Computed values

HfTi2O6 [I4_1/amd] by r2SCAN (remark: no self-trapped carrier was found) -> energy gain on self-trapping of an excess electron 0.00 eV
orthorhombic CaGeO3 perovskite by r2SCAN (remark: no self-trapped carrier was found) -> energy gain on self-trapping of an excess electron 0.00 eV